Pt2NiCu9 [Cmmm]
functional: r²SCAN
a-axis lattice constant: 5.156 Å
unit-cell edge length b: 15.47 Å
unit-cell edge length c: 3.632 Å
ρ_calc: 11.70 g/cm^3
⟨d_NN⟩: 2.524 Å
shortest bond length from Cu to its first coordination sphere: 2.470 Å

monoclinic Mo2WRu4Co [C2/m, no. 12]
functional: r²SCAN
a-axis lattice constant: 7.554 Å
unit-cell edge length b: 7.715 Å
unit-cell edge length c: 5.374 Å
ρ_calc: 12.46 g/cm^3
⟨d_NN⟩: 2.687 Å
cell angle beta (conventional cell): 134.4 deg

trigonal NaBaLaBr6 [P3, no. 143], biaxial ε_∥ = +1%, (0001) plane
functional: HSE
a-axis lattice constant: 8.264 Å
unit-cell edge length c: 4.744 Å
ρ_calc: 4.609 g/cm^3
⟨d_NN⟩: 3.143 Å
shortest bond length from La to its first coordination sphere: 3.145 Å
largest La–ligand distance in the first coordination shell: 3.176 Å

hexagonal Mg2NiAl [P63/mmc, no. 194]
functional: r²SCAN
a-axis lattice constant: 4.245 Å
unit-cell edge length c: 8.520 Å
ρ_calc: 3.354 g/cm^3
⟨d_NN⟩: 2.636 Å
shortest bond length from Ni to its first coordination sphere: 2.451 Å
largest Ni–ligand distance in the first coordination shell: 2.451 Å

rhombohedral LuCuO2 [R-3m, no. 166]
functional: r²SCAN
a-axis lattice constant: 3.436 Å
unit-cell edge length c: 17.14 Å
ρ_calc: 7.689 g/cm^3
⟨d_NN⟩: 1.926 Å

tetragonal Sr2TaO4 [I4/mmm, no. 139]
functional: r²SCAN
a-axis lattice constant: 4.024 Å
unit-cell edge length c: 12.65 Å
ρ_calc: 6.811 g/cm^3
⟨d_NN⟩: 2.142 Å

Pd3Au2Al [Cmmm], -1% biaxial strain in the (001) plane
functional: r²SCAN
a-axis lattice constant: 4.128 Å
unit-cell edge length b: 12.36 Å
unit-cell edge length c: 7.288 Å
ρ_calc: 13.22 g/cm^3
⟨d_NN⟩: 2.672 Å
shortest bond length from Pd to its first coordination sphere: 2.618 Å

TaW3S5Te3 [P3m1], -0.75% biaxial strain in the (0001) plane
functional: r2SCAN+D3(BJ)
a-axis lattice constant: 3.314 Å
unit-cell edge length c: 26.02 Å
ρ_calc: 8.562 g/cm^3
⟨d_NN⟩: 2.501 Å
shortest bond length from Ta to its first coordination sphere: 2.461 Å
largest Ta–ligand distance in the first coordination shell: 2.468 Å

Mo3WTe8 [Imm2], +1.5% biaxial strain in the (010) plane
functional: r2SCAN+rVV10
a-axis lattice constant: 3.600 Å
unit-cell edge length b: 28.19 Å
unit-cell edge length c: 6.235 Å
ρ_calc: 7.833 g/cm^3
⟨d_NN⟩: 2.734 Å
shortest bond length from Te to its first coordination sphere: 2.732 Å

trigonal InAl5P2As4 [P3m1, no. 156], at 0.5 GPa
functional: HSE
a-axis lattice constant: 4.002 Å
unit-cell edge length c: 19.66 Å
ρ_calc: 3.722 g/cm^3
⟨d_NN⟩: 2.426 Å
shortest bond length from As to its first coordination sphere: 2.433 Å
largest As–ligand distance in the first coordination shell: 2.619 Å

FeCo7 [Fm-3m]
functional: GGA-PBEsol
a-axis lattice constant: 6.949 Å
ρ_calc: 9.271 g/cm^3
⟨d_NN⟩: 2.457 Å
shortest bond length from Fe to its first coordination sphere: 2.457 Å
largest Fe–ligand distance in the first coordination shell: 2.457 Å

orthorhombic ZrNbCN [Pmma, no. 51]
functional: r²SCAN
a-axis lattice constant: 5.427 Å
unit-cell edge length b: 3.132 Å
unit-cell edge length c: 5.493 Å
ρ_calc: 7.476 g/cm^3
⟨d_NN⟩: 2.250 Å
shortest bond length from C to its first coordination sphere: 2.251 Å

Ag3Cl5 [C2/m]
functional: r²SCAN
a-axis lattice constant: 11.22 Å
unit-cell edge length b: 6.101 Å
unit-cell edge length c: 7.931 Å
ρ_calc: 4.289 g/cm^3
⟨d_NN⟩: 2.465 Å
cell angle beta (conventional cell): 134.4 deg

triclinic BaSrCaPbSe4 [P-1, no. 2], ordered, space group P2/m
functional: HSE
a-axis lattice constant: 7.669 Å
unit-cell edge length b: 4.432 Å
unit-cell edge length c: 7.694 Å
ρ_calc: 5.306 g/cm^3
⟨d_NN⟩: 3.106 Å

trigonal Ga4Al4Se7S [P3m1, no. 156]
functional: HSE06+D3
a-axis lattice constant: 3.725 Å
unit-cell edge length c: 32.97 Å
ρ_calc: 4.073 g/cm^3
⟨d_NN⟩: 2.433 Å
shortest bond length from Ga to its first coordination sphere: 2.369 Å
largest Ga–ligand distance in the first coordination shell: 2.495 Å

orthorhombic Ca2Ru2Zn [Immm, no. 71]
functional: r²SCAN
a-axis lattice constant: 4.528 Å
unit-cell edge length b: 4.876 Å
unit-cell edge length c: 9.323 Å
ρ_calc: 5.608 g/cm^3
⟨d_NN⟩: 2.679 Å